Formula, Space group, Case, Theory, Remark, E_surf [J/m^2], lab value
Hf2NbN3, Cmcm, "(001) surface, 6.7 Å film", PBEsol, -, 1.69, -
rock-salt ZnO, Fm-3m, "(001) surface, 8.5 Å film", PBE+D3(BJ), doubtful: it includes the strain energy of another functional's geometry, 0.93, -
cubic Nb (111), "Im-3m, No. 229", slab thickness = 6.7 Å, PBE, -, 2.41, "Nb (Im-3m): mean surface energy = 2.1 J/m² (high temperature, printed temperature unit doubtful)"
YIn2N3, Immm, "(010) surface, 7.2 Å film", PW91, doubtful: it includes the strain energy of another functional's geometry, 0.72, -
trigonal AlInCO (11-20), "P3m1, No. 156", slab thickness = 8.7 Å, PBEsol, -, 0.35, -
YPtSb, F-43m, "(110) surface, 6.9 Å film", LAK, doubtful: it includes the strain energy of another functional's geometry, 1.07, -
rhombohedral Al2NP (11-20), "R3m, No. 160", slab thickness = 5.2 Å, PET-OMat-S (machine-learned potential), -, 0.76, -
orthorhombic Cd3SSe2 (010), "Imm2, No. 44", slab thickness = 12.7 Å, PBE, -, 0.27, -
Cd2SSe, R3m, "(11-20) surface, 8.6 Å film", r²SCAN+rVV10, doubtful: it includes the strain energy of another functional's geometry, 0.48, -
tetragonal TiVO4 (100), "P-42_1m, No. 113", slab thickness = 6.8 Å, PET-OMat-S (machine-learned potential), -, 0.75, -
monoclinic HfTiO4 (100), "C2/m, No. 12", slab thickness = 12.1 Å, SevenNet-l3i5 (machine-learned potential), -, 0.84, -
Zr2Rh, I4/mcm, "(101) surface, 10.5 Å film", LDA, doubtful: it includes the strain energy of another functional's geometry, 2.03, -
rock-salt PbTe (001), -, slab thickness = 6.4 Å, WC, -, 0.19, -
hexagonal CrNbC2 (11-20), "P-6m2, No. 187", slab thickness = 5.8 Å, PBE, doubtful, 2.59, -
orthorhombic Mg2ZnO3 (010), "Immm, No. 71", slab thickness = 8.5 Å, LDA, doubtful: it includes the strain energy of another functional's geometry, 1.16, -
SrCu2O3, Cmmm, "(100) surface, 7.8 Å film", LDA, doubtful: it includes the strain energy of another functional's geometry, 1.23, -
hexagonal CaMg2 (10-10), "P6_3/mmc, No. 194", slab thickness = 16.1 Å, MEAM (force field), -, 0.69, -
AuIn4, C2/m, "(100) surface, 9.1 Å film", PBEsol, -, 0.50, -
trigonal CdSnSb2 (11-20), "P3m1, No. 156", slab thickness = 9.2 Å, PET-OMat-S (machine-learned potential), -, 0.28, -
L12 MgAg3, Pm-3m, "(111) surface, 7.1 Å film", WC, doubtful: it includes the strain energy of another functional's geometry, 0.99, -
rhombohedral SiO2 (10-10), "R32, No. 155", slab thickness = 9.3 Å, PBE, -, 1.13, "SiO2 (quartz, P3121): surface energy = 1.03 J/m² ((10-10) face)"
trigonal FeMo2 (11-20), "P-3m1, No. 164", slab thickness = 6.5 Å, EAM (force field), -, 2.00, -
orthorhombic Ag3CuSn2 (010), "Immm, No. 71", slab thickness = 8.4 Å, PET-OMat-S (machine-learned potential), -, 0.65, -
C40 CrSi2 (0001), "P6_222, No. 180", slab thickness = 8.5 Å, MACE-MPA-0 (machine-learned potential), -, 1.64, -
cubic Al3Ag (111), "Pm-3m, No. 221", slab thickness = 11.6 Å, EAM (force field), -, 0.95, -
orthorhombic MgCO3 (110), "Pnma, No. 62", slab thickness = 9.4 Å, SevenNet-0 (machine-learned potential), -, 0.61, -
orthorhombic VWGe2Si2 (010), "Cmmm, No. 65", slab thickness = 4.0 Å, PET-OMat-S (machine-learned potential), -, 1.62, -
CaCo2As2, I4/mmm, "(101) surface, 11.2 Å film", MACE-MPA-0 (machine-learned potential), -, 0.96, -
Ba2CdAs2, Cmc21, "(100) surface, 6.8 Å film", r²SCAN, -, 0.81, -
monoclinic CoCu4 (100), "C2/m, No. 12", slab thickness = 7.3 Å, PET-OMat-S (machine-learned potential), -, 1.79, -
orthorhombic WPtNi (100), "Imm2, No. 44", slab thickness = 6.8 Å, MACE-MPA-0 (machine-learned potential), -, 2.62, -
tetragonal Sr2MgWO6 (100), -, slab thickness = 11.3 Å, r²SCAN, doubtful: it includes the strain energy of another functional's geometry, 1.50, -